Computed values

non-crystalline SiO2 with 4.1 surface OH groups per square nanometer, reaction O-H* + Hf(NEtMe)4 → O-Hf(NEtMe)3* + HNEtMe (Hf(NEtMe)4 = tetrakis(ethylmethylamido)hafnium) at a full inhibitor layer of acetic acid (bound by AcOH + OH* → C2H3O2* + H2O; 3.4 per nm²), 1.45 nm² cell / rev-vdW-DF2//r2SCAN+rVV10 (remark: not checked against measurements; from a constrained structure, not a true saddle; one patch of a glass that a learned potential made; the slab has a lower form) / energy of the transition state with respect to the separated reactants -0.29 eV / activation energy Ea referenced to the adsorbed state 0.57 eV
non-crystalline HfO2 with 6.7 surface OH groups per square nanometer, reaction [C4H4N]* + HfCl4 → Cl* + [C4H4N]HfCl3 at a full inhibitor layer of pyrrole (bound by pyrrole + OH* → C4H4N* + H2O; 3.3 per nm²), less one molecule per cell,, 1.19 nm² cell / optB88-vdW//r2SCAN+rVV10 (remark: not checked against measurements; from a constrained structure, not a true saddle; one patch of a glass that a learned potential made; the products lie above the transition state) / energy of the transition state with respect to the separated reactants -0.87 eV
a-Si3N4 slab terminated by NH2 (4.3 nm⁻²) and NH (4.3 nm⁻²), reaction N-H* + HfCl4 → N-HfCl3* + HCl at a full inhibitor layer of benzenethiol (bound by PhSH + NH2* → C6H5S* + NH3; 3.4 per nm²), less one molecule per cell,, 1.16 nm² cell / ωB97M-V//r2SCAN+rVV10 (remark: not checked against measurements; its edge-sharing tetrahedra may be unusually reactive; one patch of a glass that a learned potential made; the slab has a lower form) / energy of the transition state with respect to the separated reactants 0.01 eV / activation energy Ea referenced to the adsorbed state 1.51 eV / transition-state energy difference between the inhibited and uninhibited surfaces (inhibited − uninhibited, each at its best site) 1.34 eV / reaction energy from the separated reactants to the adsorbed products -0.52 eV / overall reaction energy, separated reactants to separated products -0.07 eV
bare Ru(0001), reaction RuCpEt(CO)2 → C9H9O2Ru* + H* (by C-H scission; RuCpEt(CO)2 = dicarbonyl(cyclopentadienyl)(ethyl)ruthenium) at a full inhibitor layer of acetic acid (bound by AcOH → C2H3O2* + ½ H2; 7.6 per nm²), 1.57 nm² cell / r2SCAN+rVV10 (remark: not checked against measurements; from a constrained structure, not a true saddle; the inhibitors move aside, over an unknown barrier) / energy of the transition state with respect to the separated reactants 3.15 eV / activation energy Ea referenced to the adsorbed state 3.64 eV / transition-state energy difference between the inhibited and uninhibited surfaces (inhibited − uninhibited, each at its best site) 6.19 eV
non-crystalline Al2O3 with 7.2 surface OH groups per square nanometer, reaction BCl3 → BCl2* + Cl*, 1.11 nm² cell / rev-vdW-DF2//r2SCAN+rVV10 (remark: r2SCAN+rVV10 missed its lab check on barriers; one patch of a glass that a learned potential made; other bonds change too; the slab has a lower form) / energy of the transition state with respect to the separated reactants -1.20 eV
bare Mo(110) surface, reaction Ru(EtCp)2 → C14H17Ru* + H* (by C-H scission; Ru(EtCp)2 = bis(ethylcyclopentadienyl)ruthenium) at a full inhibitor layer of butanal (bound by butanal → C4H7O* + ½ H2; 5.9 per nm²), less one molecule per cell,, 1.54 nm² cell / rev-vdW-DF2//r2SCAN+rVV10 (remark: not checked against measurements) / energy of the transition state with respect to the separated reactants 1.45 eV / activation energy Ea referenced to the adsorbed state 2.06 eV / transition-state energy difference between the inhibited and uninhibited surfaces (inhibited − uninhibited, each at its best site) 4.15 eV / reaction energy from the separated reactants to the adsorbed products 0.72 eV
bare W(110) surface, reaction MoO2Cl2 → MoO2Cl* + Cl* at a full inhibitor layer of (dimethylamino)trimethylsilane (bound by SiMe3(NMe2) → SiC5H14N* + ½ H2; 2.0 per nm²), 1.48 nm² cell / rev-vdW-DF2//r2SCAN+rVV10 (remark: not checked against measurements) / energy of the transition state with respect to the separated reactants -3.65 eV / reaction energy from the separated reactants to the adsorbed products -3.82 eV